Relaxed structures from a DFT study of these cases:
- an As vacancy with added 2 H near the interface of Al2O3 on Ga-terminated GaAs(001)
- an As vacancy near the interface of Al2O3 on Ga-terminated GaAs(001)

They can include metastable forms and reference structures, such as a clean host or a free molecule. Learned potentials proposed many of the starting structures, and made any amorphous part.

A periodic cell (Al56As47Ga56H4O95, charge -1), relaxed in r2SCAN:
258
Lattice="11.3358 0 0 0 11.3358 0 -0.0466 0.1965 31.2178" pbc="T T T"
O 1.722 4.082 0.248
Ga 8.655 8.691 0.157
Ga 2.572 8.816 0.233
Ga 8.155 2.738 0.266
Ga 5.784 5.497 0.323
Ga 0.122 11.247 0.309
Ga 5.259 0.466 0.489
Ga 2.849 2.898 0.985
As 9.803 4.288 1.378
As 1.249 7.15 1.47
As 7.051 7.26 1.48
As 4.091 10.052 1.703
As 9.879 10.052 1.733
As 1.319 1.327 1.909
As 6.949 1.454 1.876
As 4.354 4.438 1.952
Ga 8.441 5.73 2.915
Ga 11.199 2.955 2.99
Ga 2.675 5.835 3.038
Ga 5.592 8.596 2.999
Ga 11.275 8.524 3.05
Ga 8.425 0.028 3.196
Ga 5.678 2.957 3.332
Ga 2.761 11.337 3.294
As 1.303 4.339 4.442
As 9.826 7.114 4.44
As 9.818 1.549 4.496
As 4.143 7.223 4.454
As 6.971 9.944 4.53
As 4.174 1.499 4.608
As 7.112 4.426 4.564
As 1.297 9.915 4.579
Ga 11.221 0.084 5.909
Ga 2.702 2.933 5.939
Ga 11.238 5.732 5.904
Ga 5.563 5.796 5.892
Ga 8.412 8.516 5.914
Ga 5.586 0.06 5.985
Ga 8.445 2.933 5.97
Ga 2.759 8.565 5.973
As 1.287 1.491 7.343
As 4.155 4.363 7.305
As 1.325 7.141 7.337
As 9.812 9.982 7.311
As 7.006 1.504 7.35
As 9.85 4.327 7.37
As 6.975 7.153 7.364
As 4.146 9.997 7.386
Ga 5.552 2.926 8.736
Ga 11.246 8.579 8.746
Ga 2.69 0.072 8.784
Ga 8.412 0.061 8.755
Ga 11.221 2.892 8.8
Ga 2.746 5.748 8.763
Ga 8.391 5.707 8.777
Ga 5.575 8.589 8.795
As 4.108 1.531 10.13
As 9.837 7.137 10.133
As 9.799 1.459 10.21
As 1.325 4.325 10.15
As 6.976 4.282 10.199
As 4.134 7.181 10.189
As 1.274 9.993 10.222
As 7.003 10.011 10.175
Ga 5.535 0.129 11.521
Ga 2.687 2.912 11.593
Ga 5.559 5.747 11.576
Ga 11.257 5.732 11.575
Ga 8.457 8.559 11.551
Ga 8.354 2.821 11.668
Ga 2.705 8.575 11.654
Ga 11.183 11.4 11.694
As 4.093 4.364 12.949
As 7.008 7.174 12.926
As 4.175 10.059 12.949
As 9.857 4.273 12.951
As 6.867 1.425 13.096
As 1.302 1.515 13.052
As 1.276 7.135 13.055
As 9.744 9.951 13.088
Ga 8.464 5.75 14.265
Ga 5.81 8.823 14.335
Ga 2.821 0.145 14.416
Ga 5.427 2.969 14.406
Ga 7.705 10.757 14.4
Ga 11.151 2.872 14.511
Ga 2.794 5.787 14.464
Ga 11.235 8.594 14.505
As 6.979 4.42 15.592
As 9.651 1.266 15.712
As 4.187 7.36 15.754
As 1.514 9.987 15.775
As 1.308 4.329 15.93
As 9.781 7.071 15.855
As 4.009 1.684 15.963
H 6.773 11.056 16.316
Ga 8.247 2.855 16.885
Ga 0.101 0.193 16.98
Ga 5.665 5.904 17.004
Ga 5.776 0.572 17.187
Ga 0.151 5.994 17.32
Ga 8.339 8.076 17.543
Ga 2.307 2.749 17.585
Ga 2.737 8.56 17.558
H 8.049 9.598 17.61
O 6.893 1.925 17.944
O 1.013 7.651 17.884
H 4.961 4.909 18.008
O 6.734 7.169 17.963
O 1.22 1.256 18.176
O 8.755 3.677 18.45
O 11.182 10.362 18.447
O 4.341 8.38 18.642
O 4.845 11.216 18.648
O 11.295 5.079 18.927
Al 11.255 8.658 18.864
O 2.83 3.874 19.001
O 9.662 7.79 18.969
O 2.341 10.013 19.182
Al 7.562 2.492 19.515
Al 5.872 7.639 19.525
Al 1.129 11.301 19.523
Al 10.054 3.901 19.684
Al 4.015 9.75 19.753
Al 5.275 0.769 20.063
O 6.404 3.823 20.1
Al 4.411 4.032 20.068
Al 1.413 4.752 20.117
O 6.979 0.744 20.317
O 4.986 6.094 20.252
O 1.917 6.595 20.293
O 9.121 2.375 20.384
O 0.352 3.175 20.368
O 7.388 6.95 20.42
O 6.105 9.302 20.457
Al 8.963 7.645 20.612
O 4.404 2.214 20.655
O 0.124 8.65 20.651
Al 7.24 5.246 20.816
O 10.92 11.326 20.763
O 9.075 4.969 20.867
O 1.893 0.889 20.991
Al 3.509 6.717 21.025
O 8.805 9.355 21.08
O 3.829 8.472 21.16
Al 7.389 10.485 21.183
O 4.329 11.012 21.154
O 3.134 4.651 21.263
Al 9.754 1.152 21.359
Al 0.636 7.086 21.439
Al 10.46 9.829 21.579
Al 0.926 2.2 21.669
O 0.361 5.297 21.677
Al 3.443 1.165 21.776
O 9.964 7.153 22.08
O 8.614 0.227 22.233
Al 5.053 9.294 22.209
Al 10.039 5.269 22.402
O 6.794 5.23 22.542
O 10.799 1.841 22.639
O 2.172 2.766 22.822
O 6.512 10.333 22.836
O 3.574 6.562 22.906
Al 2.994 4.491 23.018
O 6.054 7.884 23.032
O 1.095 7.682 23.058
O 6.706 2.123 23.252
O 9.057 3.864 23.321
Al 5.411 6.198 23.313
O 10.781 9.707 23.328
O 4.013 0.862 23.435
Al 7.266 3.808 23.503
O 4.647 4.376 23.609
O 3.76 9.423 23.601
Al 7.683 0.349 23.744
Al 10.693 7.628 23.833
Al 2.698 7.928 23.796
Al 9.87 2.461 24.009
O 10.663 5.831 24.047
Al 7.15 8.877 24.078
O 1.519 0.704 24.281
Al 5.358 1.637 24.254
Al 3.103 10.909 24.445
Al 0.404 10.687 24.473
Al 1.562 2.588 24.604
O 2.053 4.459 24.561
O 8.26 10.2 24.583
O 8.795 7.817 24.686
O 8.778 1.404 24.842
O 11.181 3.087 24.978
O 1.788 9.709 25.023
O 5.311 6.29 25.072
O 6.434 0.509 25.201
O 6.832 4.214 25.153
Al 5.018 4.461 25.392
Al 10.89 4.806 25.412
O 4.697 2.654 25.508
O 2.365 7.198 25.483
Al 9.502 9.392 25.501
O 11.043 8.182 25.58
O 6.125 8.964 25.619
O 10.628 10.79 25.826
O 4.001 11.404 25.934
Al 2.266 5.473 26.018
Al 1.36 8.476 26.227
O 9.405 5.127 26.341
Al 5.865 7.341 26.334
Al 7.803 1.159 26.411
O 2.048 2.316 26.373
Al 5.657 10.533 26.361
Al 8.974 7.106 26.495
Al 3.721 1.739 26.596
O 3.775 4.868 26.649
Al 7.614 4.574 26.708
O 0.648 5.239 26.748
O 7.351 6.51 26.812
O 7.935 2.787 27.045
O 8.889 8.92 27.096
O 4.628 7.237 27.586
Al 10.55 11.095 27.554
O 6.686 11.501 27.609
O 9.083 0.688 27.804
Al 0.876 2.307 27.763
O 6.07 4.53 27.802
O 2.099 9.022 27.76
O 4.838 9.842 27.843
O 0.713 0.563 28.018
O 10.685 3.164 27.992
O 9.955 6.921 27.993
Al 10.41 5.179 28.101
O 4.362 1.688 28.216
Al 4.527 5.539 28.26
Al 9.026 2.656 28.434
Al 3.758 8.541 28.39
O 11.016 9.708 28.516
O 8.647 4.516 28.766
Al 9.664 8.553 28.761
Al 4.842 11.322 28.763
Al 1.433 10.359 28.915
O 1.869 2.844 29.116
O 3.061 5.374 29.133
Al 7.698 11.457 29.214
Al 6.967 4.863 29.294
O 3.033 11.296 29.286
Al 3.144 1.724 29.529
O 0.113 5.355 29.579
O 5.704 6.046 29.73
O 8.424 9.841 29.707
Al 1.724 4.579 29.792
O 8.289 1.846 29.879
O 3.522 8.477 30.07
O 6.013 11.451 30.083
H 10.77 0.946 30.386
O 9.78 7.723 30.465
O 1.18 10.145 30.7
O 6.888 4.21 30.922
O 3.937 1.971 31.057
Ga 10.856 6.256 31.138

A periodic cell (Al56As47Ga56H4O95, charge -2, net moment 1 μB), relaxed in r2SCAN:
258
Lattice="11.3358 0 0 0 11.3358 0 -0.0466 0.1965 31.2178" pbc="T T T"
O 1.728 4.067 0.247
Ga 8.669 8.697 0.153
Ga 2.597 8.818 0.226
Ga 8.174 2.742 0.262
Ga 5.807 5.493 0.321
Ga 0.143 11.244 0.313
Ga 5.278 0.464 0.481
Ga 2.865 2.891 0.983
As 9.827 4.285 1.377
As 1.275 7.146 1.465
As 7.075 7.252 1.483
As 4.118 10.045 1.703
As 9.903 10.045 1.733
As 1.344 1.316 1.915
As 6.973 1.447 1.869
As 4.375 4.427 1.947
Ga 8.464 5.719 2.922
Ga 11.22 2.943 2.995
Ga 2.696 5.821 3.036
Ga 5.617 8.58 3.006
Ga 11.299 8.512 3.051
Ga 8.45 0.021 3.194
Ga 5.698 2.943 3.33
Ga 2.786 11.323 3.3
As 1.33 4.321 4.445
As 9.854 7.099 4.443
As 9.846 1.532 4.504
As 4.166 7.197 4.456
As 7.008 9.927 4.526
As 4.202 1.482 4.612
As 7.133 4.405 4.566
As 1.324 9.894 4.582
Ga 11.25 0.06 5.924
Ga 11.264 5.711 5.909
Ga 5.582 5.764 5.906
Ga 8.445 8.504 5.924
Ga 2.728 2.911 5.95
Ga 8.465 2.911 5.978
Ga 2.782 8.535 5.978
Ga 5.62 11.369 5.982
As 4.179 4.323 7.331
As 1.351 7.109 7.347
As 9.855 9.954 7.334
As 1.327 1.458 7.356
As 7.035 1.469 7.355
As 9.872 4.309 7.369
As 6.994 7.138 7.355
As 4.186 9.96 7.372
Ga 5.575 2.864 8.764
Ga 11.245 2.867 8.795
Ga 2.766 5.718 8.789
Ga 8.404 5.696 8.772
Ga 11.293 8.545 8.785
Ga 5.595 8.555 8.809
Ga 2.745 11.356 8.788
Ga 8.443 11.37 8.774
As 9.836 7.121 10.145
As 4.17 1.424 10.174
As 9.83 1.442 10.21
As 1.342 4.282 10.159
As 6.986 4.27 10.178
As 4.156 7.154 10.212
As 1.374 9.935 10.245
As 7.032 9.969 10.186
Ga 2.716 2.826 11.566
Ga 8.369 2.837 11.641
Ga 5.568 5.707 11.594
Ga 11.252 5.706 11.568
Ga 8.442 8.525 11.599
Ga 5.602 11.355 11.629
Ga 11.252 11.357 11.641
Ga 2.801 8.542 11.769
As 4.067 4.291 12.922
As 1.335 1.446 13.035
As 9.868 4.245 12.959
As 7.01 7.108 12.96
As 9.828 9.936 13.032
As 6.932 1.448 13.084
As 1.265 7.08 13.057
As 4.337 9.942 13.163
Ga 8.513 5.734 14.322
Ga 2.858 0.114 14.44
Ga 5.42 2.934 14.392
Ga 2.532 5.474 14.445
Ga 11.225 2.87 14.483
Ga 11.23 8.549 14.512
Ga 8.243 11.193 14.508
Ga 5.817 8.477 14.673
As 6.967 4.366 15.606
As 4.069 6.903 15.607
As 9.772 1.339 15.795
As 1.575 9.904 15.768
As 9.575 7.286 15.892
As 3.928 1.748 15.965
As 0.984 4.403 16.02
H 6.646 11.133 16.132
Ga 7.386 8.461 16.654
Ga 8.168 2.79 16.919
Ga 0.155 11.419 17.001
Ga 5.662 0.533 17.127
Ga 5.558 5.709 17.075
Ga 2.881 8.181 17.233
Ga 2.138 2.822 17.536
H 7.736 9.567 17.709
Ga 10.988 6.482 17.757
O 6.502 7.165 17.8
O 1.183 7.686 17.908
O 6.814 1.853 17.966
O 1.177 1.278 18.163
H 4.896 4.746 18.171
O 8.648 3.621 18.48
O 11.106 10.426 18.513
O 4.196 8.381 18.581
O 4.729 11.106 18.575
O 11.177 5.022 18.897
O 2.69 3.803 19.077
O 10.299 7.657 19.123
Al 0.46 8.866 19.065
O 2.047 10.015 19.373
Al 5.988 7.737 19.452
Al 7.462 2.471 19.55
Al 0.998 11.457 19.587
Al 9.923 3.894 19.722
Al 3.73 9.651 19.727
Al 5.27 0.562 19.994
Al 4.36 3.779 20.016
Al 1.259 4.75 20.036
O 6.304 3.818 20.113
O 7.578 7.005 20.157
O 6.955 0.667 20.311
O 5.248 6.314 20.341
O 1.945 6.51 20.324
O 0.234 3.151 20.37
O 8.999 2.394 20.462
Al 9.154 7.641 20.461
O 6.151 9.284 20.466
O 4.405 2.042 20.554
Al 7.054 5.399 20.732
O 10.898 11.4 20.817
O 9.006 4.998 20.871
O 0.335 8.781 20.875
O 1.86 0.977 21.013
Al 3.606 6.631 20.984
O 8.897 9.348 20.985
O 3.772 8.427 21.137
O 4.255 10.895 21.114
Al 7.447 10.432 21.167
O 3.449 4.678 21.266
Al 9.72 1.2 21.405
Al 0.663 7.093 21.479
Al 10.49 9.867 21.62
Al 3.447 1.071 21.716
Al 0.895 2.276 21.708
O 0.351 5.277 21.663
O 10.029 7.179 22.055
Al 5.043 9.279 22.134
O 8.625 0.188 22.243
Al 10.001 5.298 22.373
O 6.791 5.296 22.512
O 10.776 1.881 22.68
O 2.143 2.883 22.815
O 6.515 10.327 22.814
O 3.593 6.537 22.913
Al 3.067 4.533 23.005
O 6.041 7.902 23.026
O 1.115 7.635 23.127
O 6.713 2.15 23.223
O 9.041 3.899 23.326
Al 5.428 6.217 23.319
O 4.018 0.881 23.387
O 10.761 9.729 23.389
Al 7.248 3.855 23.455
O 4.699 4.364 23.646
O 3.747 9.431 23.573
Al 7.671 0.368 23.732
Al 10.705 7.64 23.832
Al 2.731 7.913 23.781
Al 9.857 2.519 24.039
O 10.642 5.845 24.035
Al 7.129 8.914 24.059
Al 5.352 1.685 24.218
O 1.534 0.753 24.253
Al 3.105 10.924 24.421
Al 0.413 10.742 24.483
Al 1.576 2.656 24.593
O 2.102 4.51 24.57
O 8.234 10.232 24.601
O 8.811 7.85 24.672
O 8.772 1.428 24.839
O 11.193 3.133 24.989
O 1.786 9.769 25.047
O 6.859 4.235 25.138
O 5.323 6.307 25.082
O 6.419 0.546 25.178
Al 5.046 4.476 25.416
Al 10.916 4.852 25.408
O 4.711 2.666 25.514
O 2.414 7.24 25.501
Al 9.517 9.427 25.465
O 11.053 8.184 25.597
O 6.118 8.985 25.61
O 10.631 10.828 25.83
O 4.001 11.422 25.91
Al 2.299 5.513 26.023
Al 1.375 8.505 26.216
Al 5.884 7.364 26.333
Al 5.657 10.561 26.336
Al 7.8 1.188 26.395
O 2.056 2.34 26.364
O 9.434 5.151 26.35
Al 9.007 7.149 26.481
Al 3.724 1.749 26.583
Al 7.642 4.604 26.683
O 3.797 4.89 26.672
O 0.674 5.281 26.748
O 7.382 6.542 26.797
O 7.954 2.814 27.042
O 8.919 8.957 27.083
O 6.691 0.189 27.591
O 4.656 7.258 27.597
Al 10.552 11.11 27.556
O 9.087 0.706 27.807
Al 0.889 2.323 27.753
O 6.102 4.56 27.789
O 2.107 9.038 27.764
O 4.843 9.868 27.824
O 0.72 0.58 28.017
O 10.704 3.182 27.991
O 9.963 6.945 27.998
Al 10.427 5.204 28.097
O 4.369 1.702 28.203
Al 4.553 5.562 28.27
Al 9.044 2.675 28.43
Al 3.771 8.565 28.381
O 11.026 9.732 28.528
Al 4.858 11.341 28.748
O 8.68 4.532 28.781
Al 9.676 8.574 28.755
Al 1.444 10.375 28.912
O 1.886 2.858 29.107
O 3.103 5.378 29.17
Al 7.716 11.473 29.196
Al 6.998 4.876 29.287
O 3.046 11.309 29.279
Al 3.158 1.736 29.52
O 0.14 5.375 29.575
O 5.739 6.06 29.731
O 8.433 9.851 29.703
Al 1.746 4.587 29.795
O 8.306 1.86 29.875
O 3.552 8.491 30.063
O 6.029 11.464 30.069
H 10.786 0.947 30.396
O 9.799 7.736 30.465
O 1.204 10.149 30.699
O 6.905 4.209 30.912
O 3.953 1.97 31.051
Ga 10.873 6.268 31.133

A periodic cell (Al56As47Ga56H4O95, charge -2, net moment 1 μB), relaxed in r2SCAN:
258
Lattice="11.3358 0 0 0 11.3358 0 -0.0466 0.1965 31.2178" pbc="T T T"
Ga 8.65 8.717 0.143
Ga 8.187 2.748 0.275
O 1.739 4.062 0.254
Ga 5.821 5.486 0.337
Ga 2.576 8.805 0.257
Ga 0.142 11.236 0.335
Ga 5.277 0.472 0.514
Ga 2.869 2.897 1.015
As 9.849 4.283 1.378
As 1.27 7.122 1.479
As 7.087 7.255 1.486
As 4.117 10.043 1.71
As 9.905 10.034 1.746
As 1.362 1.301 1.929
As 6.99 1.445 1.881
As 4.392 4.427 1.968
Ga 8.479 5.709 2.909
Ga 11.221 2.921 2.991
Ga 5.615 8.572 2.998
Ga 2.723 5.839 3.051
Ga 11.321 8.511 3.052
Ga 8.474 0.025 3.207
Ga 5.726 2.947 3.341
Ga 2.808 11.319 3.311
As 1.35 4.316 4.434
As 9.872 7.096 4.44
As 9.87 1.526 4.531
As 4.193 7.2 4.485
As 7.019 9.924 4.517
As 4.229 1.481 4.618
As 7.163 4.407 4.58
As 1.346 9.892 4.595
Ga 11.277 0.056 5.925
Ga 2.753 2.921 5.937
Ga 11.295 5.711 5.894
Ga 5.617 5.771 5.905
Ga 8.463 8.505 5.907
Ga 8.493 2.915 5.983
Ga 2.804 8.537 5.985
Ga 5.654 11.372 5.979
As 1.363 1.462 7.35
As 4.215 4.329 7.322
As 9.871 9.956 7.324
As 7.067 1.478 7.365
As 9.911 4.315 7.373
As 1.373 7.111 7.354
As 7.038 7.135 7.362
As 4.223 9.96 7.375
Ga 5.611 2.885 8.751
Ga 11.295 2.877 8.781
Ga 2.809 5.72 8.766
Ga 8.458 5.706 8.775
Ga 11.291 8.547 8.758
Ga 5.646 8.561 8.795
Ga 2.795 11.375 8.765
Ga 8.488 11.384 8.761
As 4.214 1.451 10.169
As 9.883 1.457 10.209
As 1.393 4.29 10.155
As 7.042 4.272 10.186
As 4.218 7.142 10.196
As 9.866 7.137 10.172
As 1.386 9.955 10.187
As 7.076 9.99 10.182
Ga 11.306 5.715 11.541
Ga 2.767 2.842 11.557
Ga 8.431 2.847 11.645
Ga 5.647 5.72 11.597
Ga 2.801 8.546 11.644
Ga 8.475 8.565 11.6
Ga -0.007 11.385 11.618
Ga 5.66 11.397 11.591
As 4.179 4.249 12.925
As 9.909 4.304 12.957
As 1.352 7.078 13.005
As 7.058 7.153 12.993
As 9.953 9.931 13.006
As 4.263 10.002 13.002
As 7.015 1.435 13.112
As 1.387 1.488 13.054
Ga 2.918 0.136 14.431
Ga 11.262 2.929 14.45
Ga 2.67 5.5 14.354
Ga 8.62 5.824 14.358
Ga 5.597 8.517 14.433
Ga 8.524 11.299 14.42
Ga 5.521 2.929 14.457
Ga -0.007 8.496 14.494
H 7.788 10.292 15.421
As 7.039 4.468 15.604
As 4.061 6.972 15.595
As 1.622 9.923 15.75
As 9.864 1.449 15.814
As 9.744 7.308 15.928
As 4.165 1.569 16.034
As 1.287 4.285 15.981
Ga 6.429 9.264 16.582
Ga 8.139 2.804 16.906
Ga 5.754 6.02 17.008
Ga 0.207 11.439 16.963
Ga 2.852 8.239 17.245
Ga 0.075 6.094 17.258
Ga 5.763 0.187 17.395
Ga 2.361 2.673 17.571
O 6.501 7.69 17.726
O 6.899 1.722 17.938
O 1.153 7.622 17.896
O 1.232 1.245 18.174
H 5.168 5.176 18.178
H 9.486 7.764 18.212
O 11.075 10.43 18.442
O 8.573 3.661 18.468
O 4.125 8.453 18.622
O 11.167 5.085 18.837
O 4.496 11.198 18.804
O 9.998 7.856 19.037
Al 0.382 8.843 18.979
O 2.776 3.777 19.087
O 1.933 9.953 19.44
Al 7.421 2.437 19.529
Al 5.913 7.831 19.461
Al 0.946 11.436 19.59
Al 9.875 3.936 19.671
Al 3.636 9.698 19.808
Al 1.216 4.765 19.995
Al 4.317 3.725 20.14
O 6.215 3.79 20.075
O 7.495 7.006 20.094
Al 5.13 0.583 20.223
O 6.844 0.697 20.349
O 0.219 3.182 20.303
O 5.206 6.357 20.337
O 1.937 6.481 20.333
O 8.988 2.371 20.397
Al 9.029 7.649 20.546
O 6.071 9.346 20.5
Al 6.946 5.409 20.696
O 4.324 2.063 20.791
O 8.946 5.012 20.833
O 0.153 8.637 20.773
O 10.82 11.338 20.782
O 1.77 0.974 21.015
Al 3.584 6.632 21.023
O 8.789 9.346 21.07
O 3.715 8.43 21.187
Al 7.369 10.467 21.223
O 3.439 4.694 21.324
O 4.116 10.901 21.303
Al 9.677 1.181 21.376
Al 0.652 7.053 21.481
O 0.27 5.274 21.619
Al 10.434 9.818 21.604
Al 0.845 2.32 21.667
Al 3.278 1.131 21.906
O 9.915 7.156 22.083
O 8.555 0.23 22.239
Al 4.963 9.307 22.206
Al 9.926 5.288 22.362
O 6.728 5.291 22.483
O 10.735 1.904 22.622
O 2.164 2.808 22.788
O 6.454 10.35 22.855
O 3.576 6.529 22.955
O 6.012 7.912 23.042
Al 3.088 4.513 23.053
O 1.079 7.633 23.105
O 6.668 2.152 23.251
O 8.99 3.892 23.29
Al 5.411 6.227 23.362
O 10.759 9.714 23.35
O 3.97 0.886 23.522
Al 7.193 3.86 23.46
O 4.702 4.347 23.709
O 3.713 9.406 23.65
Al 7.636 0.374 23.755
Al 10.649 7.619 23.841
Al 2.687 7.896 23.814
Al 9.817 2.514 24.006
O 10.626 5.82 24.011
Al 7.098 8.916 24.083
O 1.49 0.727 24.25
Al 5.339 1.686 24.286
Al 0.38 10.71 24.483
Al 3.084 10.899 24.512
Al 1.549 2.612 24.601
O 2.073 4.467 24.554
O 8.229 10.22 24.576
O 8.784 7.836 24.679
O 8.755 1.423 24.829
O 11.165 3.115 24.947
O 6.874 4.264 25.144
O 5.322 6.314 25.117
O 1.746 9.757 25.091
O 6.41 0.531 25.205
Al 10.89 4.831 25.391
Al 5.072 4.476 25.492
O 2.355 7.215 25.506
Al 9.48 9.414 25.487
O 4.742 2.665 25.598
O 11.021 8.176 25.588
O 6.11 8.99 25.642
O 10.595 10.814 25.82
Al 2.268 5.484 26.02
O 3.982 11.409 25.987
O 9.42 5.155 26.328
Al 1.334 8.483 26.255
Al 7.797 1.177 26.41
O 2.042 2.326 26.363
Al 5.882 7.369 26.372
Al 5.654 10.56 26.395
Al 8.994 7.135 26.491
Al 3.715 1.75 26.633
Al 7.65 4.603 26.71
O 3.761 4.887 26.674
O 0.647 5.252 26.725
O 7.373 6.54 26.832
O 7.93 2.807 27.031
O 8.882 8.941 27.087
Al 10.546 11.116 27.549
O 6.704 0.184 27.603
O 4.635 7.258 27.609
O 9.095 0.728 27.789
Al 0.874 2.318 27.765
O 6.055 4.559 27.756
O 2.097 9.02 27.783
O 4.842 9.858 27.875
O 0.714 0.574 28.012
O 10.684 3.179 27.971
O 9.978 6.945 27.981
Al 10.42 5.198 28.084
O 4.348 1.689 28.253
Al 4.509 5.564 28.281
Al 9.027 2.662 28.416
Al 3.756 8.553 28.413
O 11.017 9.722 28.493
O 8.628 4.536 28.715
Al 9.658 8.577 28.753
Al 4.804 11.322 28.813
Al 1.42 10.359 28.931
O 1.869 2.857 29.111
O 3.037 5.409 29.141
Al 7.691 11.486 29.218
Al 6.953 4.852 29.273
O 3.007 11.305 29.315
Al 3.127 1.734 29.564
O 0.113 5.345 29.56
O 5.688 6.017 29.733
O 8.432 9.885 29.69
Al 1.719 4.587 29.806
O 8.293 1.866 29.866
O 3.544 8.495 30.091
O 6.014 11.466 30.089
H 10.799 0.942 30.407
O 9.769 7.761 30.433
O 1.172 10.116 30.707
O 6.912 4.205 30.902
O 3.952 1.977 31.072
Ga 10.837 6.285 31.111
